Calculated properties

* gas-phase reaction between MoO2Cl2 and HCHO yielding the addition product Mo(HCOO)(OH)Cl2: ωB97X-D3(BJ) singlet TS entropy with respect to the isolated reactants (step 1 of 2, 298 K, 1 bar) -165.9 J/(mol K), ZPE contribution to ΔH‡ referenced to infinitely separated reactants (singlet channel, step 1 of 2) 8.7 kJ mol⁻¹
* wurtzite Al0.67Sc0.33N with In on 4.17% of the cation sites, stress-free, one quasi-random Al30Sc16In2N48 cell, single domain: DFT-r2SCAN (remark: not checked against measurements) elastic stiffness C11 304 GPa, elastic stiffness C12 145 GPa, elastic stiffness C13 130 GPa, elastic stiffness C33 210 GPa, elastic stiffness C44 99 GPa
* sandwich of non-crystalline Al2O3 between TiN(001) slabs (oxygen content raised by 5.2 atoms per nm²), Al atom (bonded to 5 O at 1.73 to 2.16 Å; 3.9 Å into the amorphous Al2O3 from the electrode's outer plane) in a stack: DFT-r2SCAN (remark: one small model of the interface; the stack has a lower, rebuilt form) q_Bader(Al) in the ground state 2.59 e, on-site electron population difference, core-hole state minus ground state, in bands within ~1 eV of EF 0.00
* layered hexagonal phase of GaN with a scandium cation fraction of 41.7%, constrained to stay flat, in-plane lattice fixed to that of wurtzite (0001) at -3% biaxial strain, one Ga28Sc20N48 special quasirandom structure: r²SCAN+rVV10 (remark: not checked against measurements) energy relative to the wz film 464.4 meV per formula unit
* gas-phase reaction [InH2(OMe)]2 → 2 InH2(OMe): a collision-limit estimate on PBE0-D3(BJ) (remark: not checked against measurements) upper bound on log10(k∞/s⁻¹) at 200 °C -2.6, upper bound on log10(k∞/s⁻¹) at 300 °C 1.2, upper bound on log10(k∞/s⁻¹) at 400 °C 3.8
* clean CoSi2(111) surface terminated by a Si-Co-Si trilayer, etch step NF3(g) → F (on 1 Si) + NF2 (near the surface, with no covalent bond to it) (NF3 breaking its N-F bond), cell area 1.10 nm²: RPBE//r²SCAN+rVV10 (remark: not checked against measurements; the path was followed in a higher electronic state) reaction energy from the separated reactants to the product -1.76 eV
* interstitial F in amorphous Ga2O3, Fermi level at the conduction band minimum, against ½F2: DFT-r2SCAN (remark: a learned potential made the glass; not checked against measurements) standard deviation of the formation energy over sites, charge state -1 0.24 eV
* first transition state in the aqueous cleavage of the Ge-O bond of Ge(OH)3-OSi(OH)3 (a cluster model of SiGe's oxide) by HCl, 3 further explicit waters, etchant at 1 mol/L, its parts already together, associative path; at this point: Ge-Cl forms: B3LYP-D4/C-PCM interatomic distance r(Ge-O) for the bond to the departing group 1.772 Å, imag. freq. (abs. value) 62 cm-1, incipient Ge–Cl bond length 2.722 Å, ∠(incoming group···central atom–leaving group) 87 degrees